Computed values

formula; space group; functional; log moment slope with log volume; hydrostatic bulk modulus [GPa]
SnTi5Zn2; I4/mmm; r2SCAN; 1.44; 115
Ba5In4Sr4; Cm; r2SCAN; 2.20; 18.5